Simulation summary

compound  space group  method  G0W0 band narrowing at the Fermi level (r2SCAN starting point) [%]  occupied quasiparticle bandwidth from one-shot GW on r2SCAN [eV]  Z(E$_F$) from r2SCAN-based G0W0
tetragonal Sr$_4$Nb$_3$O$_{10}$  I4/mmm  G0W0@r²SCAN  5  1.28  0.616
cubic SrNbO$_3$  -  G0W0@r²SCAN  9  1.06  0.634
cubic InO  Pm$\bar{3}$m  G0W0@r²SCAN  -3  8.12  0.668
1T-HfTe$_2$  P$\bar{3}$m1  G0W0@r²SCAN  -14  5.52  0.716